DFT results

SG4 predicts that Sn$_{4}$Pt$_{3}$ (space group C2/m) has a density of states within about 0.4 eV of the Fermi level of 0.329 states/eV per atom. HSE06 hybrid DFT predicts that In4GaP4As (space group I-4m2) has a calculated widest gap near the Fermi level of 1.224 eV and a calculated gap between filled and empty levels of 1.224 eV. HSE06 hybrid DFT gives ordered GaP$_{0.4}$As$_{0.2}$Sb$_{0.4}$ (space group Imm2) a formation energy of -0.3 eV per atom. HSE06 hybrid DFT gives a substitutional Cu impurity at the Al site (Cu$_{\mathrm{Al}}$) (next to 1 C and 3 N) in Al$_{8}$C$_{3}$N$_{4}$ (space group R-3m) (1 in 24) (remark: doubtful: it includes the strain energy of another functional's geometry) a substitution energy of 5.1 eV. HISS gives ordered Mg$_{0.4}$Cd$_{0.4}$Hg$_{0.2}$S (space group Cm) a calculated smallest direct gap of 2.768 eV and a hole mass (harmonic mean over directions) of 0.559 m_e. r2SCAN meta-GGA predicts that ZnHf$_{5}$ (space group Cmmm) has a lattice constant a of 4.390 Å, a lattice constant b of 13.00 Å, a lattice constant c of 4.361 Å, a density of 12.78 g/cm³, a mean distance to the nearest neighbour of 3.055 Å and a shortest distance between two atoms of 3.053 Å. r²SCAN+rVV10 gives a sheet of Zr2TiPdTe8 (space group Pm) (1 layer) a mean distance to the nearest neighbour of 2.758 Å, a height between the outermost atoms of 3.650 Å, a lattice constant a of 3.933 Å and a lattice constant b of 13.23 Å. OFR2 gives a substitutional Bi impurity at the S site (Bi$_{\mathrm{S}}$) (site 2 of 3) in Zn$_{4}$Hg$_{2}$S$_{3}$Se$_{3}$ (space group P1) (1 in 6) a calculated gap between filled and empty levels of 0.000 eV. HSE06 hybrid DFT gives Sb substituting for Sn (next to 2 Bi, 6 Sc and 4 Sn) in Sc2Sn3Bi (space group I41/amd) (1 in 12) a density of states within about 0.4 eV of the Fermi level of 0.379 states/eV per atom. PET-MAD-S 1.6 (machine-learned potential) gives a substitutional Si impurity at the Ge site (Si$_{\mathrm{Ge}}$) in Hf$_{4}$GeC$_{2}$Bi (space group P-6m2) (1 in 4) a substitution energy of 0.2 eV. HSEsol gives a B$_{2}$CS(110) slab (space group I-42d) (8.8 Å film) a calculated band gap of 1.5 eV. PBEsol+DMFT predicts that a substitutional Pt impurity at the Co site (Pt$_{\mathrm{Co}}$) in Al$_{2}$Ag$_{2}$Co (space group R3m) (1 in 7) has a largest lasting moment of a d shell in the paramagnet of 0.652 μB and a largest instantaneous moment of a d shell of 1.526 μB. vdW-DF-cx predicts that a neutral Sn monovacancy (V$_{\mathrm{Sn}}$) (site 3 of 3) in Sn$_{5}$Ag$_{6}$ (space group C2/c) (44-atom cell, Sn-rich) (remark: doubtful: it includes the strain energy of another functional's geometry) has a formation energy of 1.5 eV. BEEF-vdW predicts that Sn$_{3}$Ir$_{4}$La$_{2}$Sb (space group C222) has a density of states within about 0.4 eV of the Fermi level of 0.517 states/eV per atom. HSE06 hybrid DFT predicts that a tetragonal yttrium dicarbide(001) slab (15.4 Å film) has a calculated band gap of 0.0 eV. Experiment gives bulk YC2 (CaC2 type (C11a), body-centred tetragonal, I4/mmm) a band gap of 0 eV (a metal, no gap). r2SCAN meta-GGA gives a tantalum dihydride(111) slab (space group Fm-3m) (15.6 Å film) a work function of 4.0 eV.